Computed values

TiN(001) on Ti-ended CaTiO3(010) (orthorhombic perovskite structure)
functional: r2SCAN+rVV10
remark: this method failed a lab check: a work of adhesion's change between two substrates
work of separation: 1.37 J/m²
work of adhesion (at most twice the metal's surface energy): 1.37 J/m²
contact angle: 103 degrees

ErPt2 on AlGaAs2(001)
functional: r2SCAN meta-GGA
interface energy: 0.51 J/m²